Calculated properties

Ni2RhPd (I4/mmm)
functional: DFT-r2SCAN
Bader partial charge averaged over Ni sites: 0.23 e
Bader partial charge averaged over Rh sites: -0.18 e
Bader partial charge averaged over Pd sites: -0.28 e

C11H11BrO2S (Cc)
functional: r²SCAN+rVV10
effective mass mn* for electrons 9° away from the c axis: 3.0 m_0
electron effective mass along b: 5.9 m_0
effective mass of electrons at an angle of 9° to the normal of the (100) plane: 9.2 m_0

AuLaSe (P4/nmm)
functional: r²SCAN+rVV10
CIE 1976 lightness: 60
a* (CIELAB colour): 4
b* value: -5
CIELAB chroma C*: 6

Al2GeSc (P4/mmm)
functional: DFT-r2SCAN
Bader partial charge averaged over Sc sites: 1.36 e
Bader partial charge averaged over Al sites: -0.01 e
Bader partial charge averaged over Ge sites: -1.34 e